1. C6H2Br2N2O in P2_12_12_1, external pressure of 4 GPa: HSE06+D3(BJ) calculated band gap 2.49 eV